Calculated properties

* CoHf2 (space group No. 164): GGA-PBEsol near-Fermi-level density of states (DOS, window half-width ≈ 0.2 eV) 1.165 states/eV per atom